When CoH(PF2)* dissociation to Co(PF2)* + H* on the CoAl(110) surface exposing both Al and Co is calculated with optB88-vdW//rev-vdW-DF2 (remark: this method puts whole depositions too far uphill), the reaction energy (each species adsorbed separately) is -0.04 eV.
When the Cu_Al defect in cubic aluminum phosphide (defect charge of -2) is calculated with DFT-r2SCAN, the displacement of Cu from the lattice site is 0.00 Å.
When the reaction O-[C3H9Si]* + MoO2Cl2 → O-MoOCl2(O[C3H9Si])* at a full inhibitor layer of (dimethylamino)trimethylsilane (bound by SiMe3(NMe2) + H* → SiC3H9* + C2H7N; 2.5 per nm²), less one molecule per cell, on (101) surface of α-cristobalite SiO2 with 4.9 single Si-OH groups per nm² (10 Pa gas pressure, 1.63 nm² cell) is calculated with transition-state theory on ωB97M-V//r2SCAN+rVV10 (remark: not checked against measurements; with estimated vibrations), the log10 of the rate constant of the reaction from the adsorbed state in s⁻¹ (400 °C) is -3.7.
When an N atom (bonded to 1 H at 1.01 Å and 3 Ga at 1.95 to 1.96 Å; bonded to the added H; 3.5 Å into the GaN from the interface at the N face (000-1) of GaN) at interstitial H (charge +1; 2.5 Å into the GaN from the interface at the N face (000-1) of GaN) in a stack of SiO2/GaN (polar faces) is calculated with r2SCAN ΔSCF on HSE06 geometries (remark: atoms' shifts narrowly missed their lab check; one small model of the interface), the core-level N 1s binding-energy shift (relative to the same atom without the defect) is 1.20 eV.
When the aqueous speciation reaction [Ti(OH)4(H2O)2] + HF = [TiF(OH)3(H2O)2] + H2O is calculated with ωB97M-V/SMD//B3LYP-D4 with 12 explicit outer waters plus a DLPNO-CCSD(T) correction found without them (remark: not checked against measurements, and ωB97M-V/SMD's mean absolute error on binding constants is 1.8 log units), the log10 of the equilibrium constant at 25 °C is 7.3.
We ran ωB97M-V//ωB97X-D3(BJ) on the gas-phase dissociative electron attachment e⁻ + TaCl2Br2 → TaClBr2⁻ + Cl (remark: not checked against measurements) and found that its thermochemical threshold energy at 0 K is 2.84 eV.
We ran LAK on r2SCAN geometries on an O atom (bonded to 2 In, 1 Ga and 1 Zn; 2.99 Å from the defect) at interstitial H (charge +1; as a hydroxyl; nearest metals Ga at 2.3 Å, Ga at 2.3 Å, Zn at 2.4 Å, Zn at 2.5 Å and In at 2.6 Å) in amorphous In-Ga-Zn oxide (In:Ga:Zn = 2:2:1) (remark: such values missed their lab check; a learned potential made the glass; includes a lasting rearrangement of the glass) and found that its quadrupole coupling C_Q of ¹⁷O is -1.85 MHz.
When Re_Au at the (111) intrinsic stacking fault in gold (Au) (Fm-3m, No. 225) is calculated with PBEsol on r2SCAN geometries (remark: not checked against measurements; this method finds another magnetic state), the segregation energy (on the site nearest the fault plane, negative if bound) is 0.132 eV and the segregation energy (on the lowest site near the fault, negative if bound) is 0.005 eV.
We ran DFT-r2SCAN on an isolated [2-1-10] nanowire with a diameter of 1.09 nm, made of tungsten carbide (WC) (P-6m2, No. 187) (26-atom W13C13 repeat unit, axial transport at 300 K) (remark: not checked against measurements; magnetic here, unlike the bulk, perhaps spuriously; functionals differ widely on its moments; its moments gain little, and may vanish with more k-points; another spin state competes) and found that its ballistic conductance is 7.48 G₀, its ballistic conductance per cross-sectional area is 0.622 ×10¹⁵ S/m², its ratio to the bulk's ballistic conductance per area is 2.35, its ratio to the bulk's conductivity (at the same constant relaxation time) is 2.03 and its share of the ballistic conductance in the majority spin channel is 50 %.
We ran DFT-PBEsol on Ba-alloyed SrHfO3 perovskite with 4 Ba on the Sr sublattice per 8 formula units (single SQS, fully relaxed, space group Pmm2, pseudocubic a ≤ b ≤ c) (remark: not checked against measurements; includes local shifts around the defects) and found that its mean polar displacement of Hf along a is 0.000 Å, its mean polar displacement of Hf along b is 0.000 Å, its mean polar displacement of Hf along c is 0.002 Å and its ionic polarization from formal charges is 0.3 μC/cm².
When gaseous CFCl2Br (name: bromodichlorofluoromethane) is calculated with r2SCAN-D4//ωB97X-D3(BJ) (remark: not checked against measurements), the adiabatic ionization energy (the cation is in loosely held pieces) is 10.37 eV, the adiabatic electron affinity is 1.50 eV and the anion vertical detachment energy is 2.84 eV.
We ran rev-vdW-DF2 on the surface reaction Al(CH3)BrCl* → Al(CH3)Cl* + Br* on the Al-terminated γ-TiAl(110) surface and found that its Al-Br distance in the transition state (breaking bond) is 3.18 Å, its magnitude of the transition state's imaginary frequency (rigid slab) is 40 cm-1, its net Bader charge on the adsorbate in the transition state is -1.24 e and its zero-point correction to the forward barrier is -0.01 eV.